Calculated properties

Within r²SCAN, IrCu (space group P4mm) is found to have a mass density of 16.33 g/cc, an average nearest-neighbor distance of 2.587 Å, a unit-cell parameter a of 2.694 Å, a lattice parameter c of 10.75 Å and an average nearest-neighbor distance at the 12-coordinate Ir site of 2.656 Å. Within r2SCAN+D3(BJ), Hf₃S₅Se (space group #146) is found to have a minimum optical phonon frequency ω_min at the Γ point (imaginary modes negative) of 57.55 cm-1.